## monoclinic BaBiO3 in C2/m
MACE-MPA-0 (machine-learned potential) results
frequency of the lowest Γ-point optical mode (negative values denote imaginary frequencies): 27.70 cm-1

## BeAuVO4 in I-4
SevenNet-l3i5 (machine-learned potential) results
frequency of the lowest Γ-point optical mode (negative values denote imaginary frequencies): -42.30 cm-1

## CaTi2N3 in Immm
PBEsol results
frequency of the lowest Γ-point optical mode (negative values denote imaginary frequencies): 136.7 cm-1
total EPC strength λ: 0.336
electron mean free path at 300 K: 5.918 nm

## Hf3SnSe6Te2 in P2/m
r2SCAN+D3(BJ) results
frequency of the lowest Γ-point optical mode (negative values denote imaginary frequencies): 16.62 cm-1

## Cu2Al2SeS3 in C2
PBEsol results
frequency of the lowest Γ-point optical mode (negative values denote imaginary frequencies): 72.52 cm-1

## VCuNi in P-6m2
PBEsol results
frequency of the lowest Γ-point optical mode (negative values denote imaginary frequencies): -161.0 cm-1

## AgCu5 in P4/mmm
HSE06 results
frequency of the lowest Γ-point optical mode (negative values denote imaginary frequencies): 72.91 cm-1

## LiAl2 in Fm-3m
r²SCAN results
frequency of the lowest Γ-point optical mode (negative values denote imaginary frequencies): 202.6 cm-1